DFT results

TPSSh predicts that Sb$_{4}$SiSe$_{2}$S$_{6}$ (R3m, #160) has a theoretical band gap of 1.38 eV. hybrid DFT (HSE06) predicts that the CuAg$_{5}$(010) surface (Cm, #8) (4.2 Å film) has a theoretical band gap of 0.00 eV. DFT-PBEsol predicts that the Pd$_{4}$Te(110) surface (P-42$_{1}$c, #114) (15.2 Å film) has a theoretical band gap of 0.00 eV. HISS predicts that the half-Heusler NiTiSb(110) surface (8.3 Å film) has a theoretical band gap of 0.00 eV. DFT-PBEsol predicts that NaLuSO (Fdd2) (remark: doubtful: the cell's symmetry or starting geometry may have kept it from a lower structure) has a theoretical band gap of 2.38 eV. hybrid DFT (HSE06) gives NiAl12 (Im-3) a theoretical band gap of 0.00 eV. HISS predicts that Pt5Cu2Ga (Pbam) has a theoretical band gap of 0.00 eV. WC gives AuKRbBr$_{4}$ (Pmmm, #47) a theoretical band gap of 0.00 eV. DFT-PBEsol predicts that the Bi$_{3}$SbSe$_{6}$(010) surface (P2$_{1}$/m, #11) (4.1 Å film) has a theoretical band gap of 1.42 eV. hybrid DFT (HSE06) predicts that Zr$_{3}$HfCN$_{3}$ (P4mm, #99) has a theoretical band gap of 0.00 eV. hybrid DFT (HSE06) gives Hg4Tl8TeSeO2 (C2/m) a theoretical band gap of 0.00 eV. TM gives a (100) slab of monoclinic InSeO3F (#11) (8.4 Å thin film) a theoretical band gap of 2.85 eV. r2SCAN+D3(BJ) gives InK$_{4}$Br$_{4}$Cl (I4/m, #87) a theoretical band gap of 3.51 eV. hybrid DFT (HSE06) predicts that the In$_{4}$PdPt$_{2}$(10-11) surface (R-3m, #166) (10.8 Å film) has a theoretical band gap of 0.00 eV. DFT (r2SCAN) predicts that La6IrTe2 (P-62m) has a theoretical band gap of 0.00 eV. hybrid DFT (HSE06) gives the MgBa$_{2}$AsSb(100) surface (Cmc2$_{1}$, #36) (7.1 Å film) a theoretical band gap of 0.88 eV.